Simulation summary

Cd3MgSTe3 (R3m) / DFT (PBEsol) / theoretical VBM–CBM gap 0.45 eV
Ru2TiTa (Pmma), (010)-plane biaxial strain: +0.5% / DFT (PBEsol) / D(E) averaged from about 0.2 eV below to about 0.2 eV above EF 0.605 states/eV per atom / energy relative to the unstrained structure 0.778 meV per atom / mean in-plane stress (negative in compression) 1.947 GPa